## BaAgSF (P4/nmm)
GGA-PBEsol results
hole mass (harmonic mean over directions): 0.764 m_e
shear modulus (Hill average): 28.66 GPa
Young's modulus (Hill average): 74.48 GPa
elastic constant C11: 111.0 GPa
elastic constant C12: 34.78 GPa

## Zn2STe (P-4m2)
r²SCAN+rVV10 results
hole mass (harmonic mean over directions): 0.281 m_e

## Al2AsSb (P-4m2)
PBE+D3(BJ) results
hole mass (harmonic mean over directions): 0.193 m_e
shear modulus (Hill average): 33.88 GPa
Young's modulus (Hill average): 86.05 GPa
elastic constant C11: 114.6 GPa
elastic constant C12: 25.65 GPa

## B3 aluminum monophosphide
GGA-PBEsol results
hole mass (harmonic mean over directions): 0.344 m_e

## rock-salt barium monosulfide (Fm-3m), (111)-plane biaxial strain: -1.5%
r²SCAN results
hole mass (harmonic mean over directions): 0.626 m_e
energy relative to the unstrained cell: 3.660 meV/atom
mean in-plane stress, positive in tension: -1.127 GPa

## rock-salt AgCl (Fm-3m), at 6 GPa
PBE+D3(BJ) results
hole mass (harmonic mean over directions): 0.613 m_e

## hexagonal lanthanum sesquioxide, [0001] axis strained uniaxially by -2.4%
GGA-PBEsol results
remark: doubtful
hole mass (harmonic mean over directions): 1.720 m_e

## CuAu-ordered GaAlN2 (P-4m2), (001)-plane biaxial strain: +2.4%
LDA results
remark: doubtful
hole mass (harmonic mean over directions): 0.572 m_e

## rock-salt calcium monoselenide (Fm-3m)
GGA-PBE results
hole mass (harmonic mean over directions): 0.388 m_e

## AlBN2 (P-4m2)
LDA results
remark: doubtful
hole mass (harmonic mean over directions): 0.721 m_e

## B3 beryllium telluride, [111] axis strained uniaxially by +1%
mBJ results
hole mass (harmonic mean over directions): 0.326 m_e

## aluminium arsenide
LDA results
hole mass (harmonic mean over directions): 0.222 m_e

## GaAl2BN4 (I-42m), (100)-plane biaxial strain: +1.6%
GGA-PBEsol results
hole mass (harmonic mean over directions): 0.577 m_e
shear modulus (Hill average): 143.8 GPa
Young's modulus (Hill average): 353.1 GPa
energy relative to the unstrained cell: 4.954 meV/atom
mean in-plane stress, positive in tension: 5.414 GPa

## InBPSb (R3m)
TPSS results
hole mass (harmonic mean over directions): 0.159 m_e

## Cu3La2AlO6 (C2/m)
GGA-PBEsol results
hole mass (harmonic mean over directions): 2.281 m_e
highest zone-centre vibration of the computed cell: 689.4 cm⁻¹

## calcium difluoride (Fm-3m), (001)-plane biaxial strain: -2%
LDA results
hole mass (harmonic mean over directions): 1.916 m_e

## defect chalcopyrite ZnGa2Se4 (I-4)
GGA-PBEsol results
hole mass (harmonic mean over directions): 0.264 m_e
shear modulus (Hill average): 26.30 GPa
Young's modulus (Hill average): 65.50 GPa
elastic constant C11: 63.50 GPa
elastic constant C12: 30.03 GPa

## rutile magnesium difluoride (P4_2/mnm), +2% [001] uniaxial strain, lateral dimensions fixed
PBE+D3(BJ) results
hole mass (harmonic mean over directions): 3.070 m_e
energy relative to the unstrained cell: 2.090 meV/atom
uniaxial stress, positive in tension: 3.750 GPa

## indium monoiodide (Cmcm), 2 GPa
LDA results
hole mass (harmonic mean over directions): 0.112 m_e

## CsK3Br4 (Pm-3m)
GGA-PBEsol results
remark: doubtful
hole mass (harmonic mean over directions): 1.105 m_e

## B2AlN3 (I-4m2)
optB86b-vdW results
hole mass (harmonic mean over directions): 0.803 m_e

## cubic diamond (carbon)
WC results
hole mass (harmonic mean over directions): 0.347 m_e
experimental value: hole mass 0.75 m_e (diamond, Hall effective mass)

## cadmium(II) telluride
PBE+D3 results
hole mass (harmonic mean over directions): 0.166 m_e
experimental value: hole mass 0.66 m_e (zincblende)

## YScGa2N4 (P4mm)
SCAN results
remark: doubtful
hole mass (harmonic mean over directions): 0.424 m_e

## gallium monophosphide, (001)-plane biaxial strain: +0.75%
PBE+rVV10L results
hole mass (harmonic mean over directions): 0.195 m_e
energy relative to the unstrained cell: 0.855 meV/atom
mean in-plane stress, positive in tension: 0.983 GPa
experimental value: unstrained GaP (zincblende, F-43m): hole mass 0.5 m_e (300 K)

## common salt
revPBE results
hole mass (harmonic mean over directions): 1.341 m_e

## wurtzite ZnO (P63mc), at 8 GPa
PBE+D3(BJ) results
hole mass (harmonic mean over directions): 0.470 m_e
experimental value: ZnO (P63mc) at ambient pressure: hole mass 0.59 m_e (overall value)

## YGaN2 (P-4m2), (110)-plane biaxial strain: -0.75%
GGA-PBE results
hole mass (harmonic mean over directions): 1.373 m_e

## BaMg2Sb2 (P-3m1), at 1.5 GPa
LAK results
hole mass (harmonic mean over directions): 0.280 m_e

## ScAlN2 (P3m1), -1.5% biaxial strain in the (0001) plane
LAK results
hole mass (harmonic mean over directions): 2.246 m_e
energy relative to the unstrained cell: 6.262 meV/atom
mean in-plane stress, positive in tension: -4.713 GPa

## Ga2AlNP2 (Imm2)
GGA-PBEsol results
hole mass (harmonic mean over directions): 0.212 m_e
shear modulus (Hill average): 59.99 GPa
Young's modulus (Hill average): 151.7 GPa
Poisson's ratio (Hill average): 0.264
Vickers hardness (empirical estimate): 9.059 GPa

## fluorite ceric oxide, (001) in-plane biaxial strain of +1.5%, no out-of-plane cell relaxation
WC results
remark: doubtful
hole mass (harmonic mean over directions): 1.437 m_e